Co1 Fe3 Mn2 (space group No. 65) by SevenNet-l3i5 (machine-learned potential) => bulk modulus K 300 GPa
In4Si3GeO14 (space group R-3m) by MACE-MPA-0 (machine-learned potential) => bulk modulus K 210 GPa
Fe7V6 (space group R-3m) by PET-OMat-S (machine-learned potential) => bulk modulus K 170 GPa
Pt1 Si1 Ti1 (space group No. 189) by optPBE-vdW => bulk modulus K 180 GPa
CaInAlF6 (space group P312) by PBEsol => bulk modulus K 34 GPa
Co2 Ni8 Rh1 (space group No. 12) by PET-OMat-S (machine-learned potential) => bulk modulus K 193 GPa
TaCoPtAl5 (space group Pmm2) by MACE-MPA-0 (machine-learned potential) => bulk modulus K 160 GPa
Bi3 Sb2 Sc1 Se9 (space group No. 156) by MACE-MPA-0+D3(BJ) (machine-learned potential) => bulk modulus K 38 GPa